Simulation summary

Crystal; Case; Theory; Result
the first transition state in the aqueous cleavage of the Ge-Ge bond of Ge(GeH3)(OH)2-GeH3 (a cluster model of germanium) by OH⁻; "1 further explicit water, etchant at 1 mol/L, associative path; at this point: Ge-O forms and H transfer"; B3LYP-D4/C-PCM; "Ge-Ge distance (bond to the leaving group) 2.443 Å; magnitude of the imaginary frequency 496 cm-1; Ge-O distance (forming bond) 2.843 Å; angle between the forming bond and the bond to the leaving group 77 degrees"
the third transition state in the aqueous cleavage of the Ge-Ge bond of Ge(GeH3)(OH)2-GeH3 (a cluster model of germanium) by OH⁻; "6 further explicit waters, etchant at 1 mol/L, associative path; at this point: H transfer"; B3LYP-D4/C-PCM; "Ge-Ge distance (bond to the leaving group) 4.138 Å; magnitude of the imaginary frequency 1400 cm-1"